Computed values

Si₂Cl₆ precursor or reactant on a fluorinated hexagonal wurtzite ZnO(10-10) surface with 11.9 fluorine atoms per nm², coverage 0.75 per nm², intact
functional: r²SCAN+rVV10
remark: the surface is metastable, as it has a lower form; at best metastable, as a reacted form is lower in r2SCAN+rVV10
shortest nonbonded distance from adsorbate Si to surface F: 2.74 Å
largest change in Si-Si bond length on adsorption: 0.037 Å
largest change in Si-Cl bond length on adsorption: 0.017 Å